We ran r2SCAN ΔSCF on r2SCAN+rVV10 geometries on a surface Hf atom (bonded to 4 F and O, and to C of the adsorbate; 0.2 Å below the adsorbate-free surface's top heavy atom) beside reacted InMe3 (split into C2H6In (on F) and CH3 (on Hf)) on F-terminated m-HfO$_{2}$($\bar{1}$11) (18.3 F nm⁻²) (θ = 0.76 nm⁻²) (remark: its lab check passed, but had no case like this; the surface is metastable, as it has a lower form; other products may be lower; less sure for a transition metal in a compound) and found that its Hf 4f7/2 CLS relative to the substrate component is 0.59 eV, its Hf 4f7/2 initial-state shift vs. the substrate line is -0.04 eV and its final-state component of the Hf 4f7/2 CLS (referenced to the substrate line) is 0.63 eV.